First-principles data

r2SCAN gives a (20-21)-oriented surface of GaTi3N2 [P63/mmc, hexagonal] a surface energy of 1.82 J m⁻².

r²SCAN+rVV10 predicts that a (001)-oriented surface of Cd2SbAs [P212121, orthorhombic] has a surface energy of 0.52 J m⁻².

r2SCAN gives a (331)-oriented surface of Li2CuSb [F-43m, cubic] (remark: may be polar) a surface energy of 0.59 J m⁻².

r2SCAN predicts that a (111)-oriented surface of pyrochlore Sm2Zr2O7 has a surface energy of 1.08 J m⁻².

r2SCAN gives the (100) surface of Tl2NiMnO6 [P21/c] a surface energy of 1.23 J m⁻².

r2SCAN gives the (111) surface of SrLaGa3O7 [Cmm2] a surface energy of 1.18 J m⁻².

r2SCAN gives the (110) surface of SiS2 [I4122] (remark: may be polar) a surface energy of 0.37 J m⁻².

r²SCAN+rVV10 predicts that a (101)-oriented surface of Li5Te4I [I4/mmm, tetragonal] (remark: perhaps lowered by a distortion) has a surface energy of 0.08 J m⁻².